We ran DFT-r2SCAN on manganese substituting for carbon in 4H-SiC (4H structure, Mn relaxed from the quasi-cubic C site to an interstitial-like position next to the vacancy, defect charge +1, 2 unpaired spins) and found that its distance r(Mn–Si) to the 4th nearest Si (counting atoms neighbouring Mn or its site before relaxation) is 2.69 Å and its longitudinal spring constant between manganese and its 4th nearest silicon atom among the neighbors of its relaxed and initial positions is -0.3 eV/Å².